[DFT (PBEsol)] Fe3Pt5Ni2 (#10): atomic volume = 13 Å^3/atom
[DFT (PBEsol)] InTeS (P21/c), (010) surface, 10.4 Å film: VBM depth below vacuum = 5.4 eV
[HSE06 hybrid DFT] (110)-oriented AlBiS2 surface (#13), slab thickness = 9.6 Å: calculated energy band gap = 1.0 eV
[r2SCAN meta-GGA] Si8CGe7 (#6), Ga on the Si site (Ga_Si) (site 3 of 8), 1 out of 16: mean density of states in a window of roughly ±0.4 eV centred on E_F = 0.129 states/eV per atom
[HSE06 hybrid DFT] TiMoS2Se2 (#6), neutral Ti antisite on the Mo site (Ti_Mo) (next to 5 S and 1 Se), 24-site supercell, all Δμ = 0 relative to the elemental phases (remark: doubtful: it includes the strain energy of another functional's geometry): defect formation energy = -0.7 eV
[PET-OMat-S (machine-learned potential)] Li2MgCd3Sc2Te8 (#5): atomic volume = 35 Å^3/atom
[DFT (PBEsol)] NaIn2BiI6 (#146): second-order elastic constant C13 = 11.66 GPa, second-order elastic constant C33 = 13.00 GPa, second-order elastic constant C44 = 4.17 GPa, Poisson's ratio (Voigt–Reuss–Hill average) = 0.414
[r2SCAN+D3(BJ)] CuAsO2 (#2), free-standing 2D crystal, 1-layer: hole effective mass (harmonic mean over directions) = 0.913 mₑ
[DFT-LDA] Ti2TaSn (#131), neutral Ta-site vacancy (V_Ta), 32-site supercell, all Δμ = 0 relative to the elemental phases (remark: doubtful: it includes the strain energy of another functional's geometry): defect formation energy = 1.7 eV
[HSE06 hybrid DFT] La4P3F (#65), Se on the P site (Se_P) (site 2 of 2), 1 out of 12 (remark: doubtful: the cells may differ in a second way, such as a distortion that only some of them made, so their differences needn't come from the stated change): substitution energy = -1.0 eV
[r2SCAN meta-GGA] FeCoPtNi (#119): mean density of states in a window of roughly ±0.2 eV centred on E_F = 0.603 states/eV per atom, average Fermi velocity = 3.984 10⁵ m/s, spin polarization P close to the Fermi level = -54.52 %, largest local spin magnetic moment μ_spin = 3.155 μB
[r2SCAN meta-GGA] HgZn2Se3 (#9), As on the Se site (As_Se) (site 2 of 3), 1 out of 18: substitution energy = 1.9 eV